DFT results

At the r2SCAN on r2SCAN+rVV10 geometries level, an O atom (in C3H5O2; bonded to C, and to Hf of the surface; one of 2 alike) of reacted EtCOOH (split into C3H5O2 (on Hf) and H (on O)) on clean ($\bar{1}$11) face of HfO$_{2}$ in the monoclinic phase (surface concentration Γ = 0.76 nm⁻²) (remark: other products may be lower) shows a ground-state Bader charge of O of -1.25 e, a Bader charge on core-ionised O, counting the hole's positive charge of -0.73 e, an increase in the adsorbate's Bader electron population with the core hole (an overestimate of the charge transfer) of 0.21 and a peak-to-peak variation of the initial-state oxygen 1s shift among like atoms of 0.20 eV.